Calculated properties

Compound  Theory  Remark  Result
HfSe<sub>3</sub>(001) (P2<sub>1</sub>/m)/MgO(100) (Fm-3m) heterojunction  r2SCAN+rVV10 with HSE06 band edges  -  valence offset (film less substrate) 0.706 eV; conduction offset (film less substrate) -5.16 eV
Si0.375Ge0.5625Sn0.0625/Si0.03125Ge0.96875 on Ge(001)  HSE06+SOC  -  electron barrier from the first layer into the second 0.110 eV; hole barrier from the first layer into the second -0.152 eV; computed first layer's gap 0.775 eV; computed second layer's gap 0.733 eV
Cu(111) (Fm-3m) on top of AcCl<sub>3</sub>(10-10) (P6<sub>3</sub>/m)  r2SCAN+rVV10 with HSE06 band edges  this method failed a lab check: a barrier's change between two metals on one substrate  electron barrier 2.10 eV; hole barrier 4.17 eV
Mg<sub>2</sub>NF(001) (I4<sub>1</sub>/amd) on top of SrSe(100) (Fm-3m)  r2SCAN+rVV10  -  work of separation 0.553 J/m²; shortest distance across 2.44 Å; interface dipole -0.316 eV